DFT results

When a surface Hf atom (bonded to 6 O, and to N of the adsorbate; 1.1 Å below the adsorbate-free surface's top heavy atom) beside intact adsorbed aniline on bare monoclinic HfO2(-111) (coverage 0.76 per nm²) is calculated with r2SCAN on r2SCAN+rVV10 geometries, the Bader atomic charge q(Hf) in the electronic ground state is 2.64 e and the Bader charge of Hf with the core hole (hole charge included) is 2.75 e.
When a Hf atom (in C6H17HfN2; bonded to H and 2 N, and to 2 O of the surface) of the adsorbed product of the step O-Hf(NEtMe)3* + H2 → O-HfH(NEtMe)2* + HNEtMe (earlier: Hf(NEtMe)4 binds at O-H and loses NEtMe as HNEtMe) on SiO2(101) (α-cristobalite, single SiOH: 4.9 nm⁻²) (coverage 0.61 per nm²) is calculated with r2SCAN on r2SCAN+rVV10 geometries (remark: the product may have lower forms), the Bader atomic charge q(Hf) in the electronic ground state is 2.35 e, the Bader charge of Hf with the core hole (hole charge included) is 2.34 e and the change in adsorbate Bader electron population from the ground state to the core-hole state (overestimates electron transfer) is 0.23.